Computed values

According to PBE+U, BaMnWSnO6 (F-43m) has a largest spin moment on one atom of 4.493 μB.